Simulation summary

Task: estimate the Stillinger-Weber (force field) result for CdZnSe2 (space group P3m1) (on the lattice of CdZnS2).
Answer: G$_{Hill}$ 35.55 GPa, Hill Young's modulus E$_{H}$ 94.50 GPa, elastic stiffness coefficient c$_{11}$ 123.2 GPa, elastic stiffness coefficient c$_{12}$ 62.34 GPa, elastic stiffness coefficient c$_{13}$ 74.71 GPa and elastic stiffness coefficient c$_{33}$ 177.8 GPa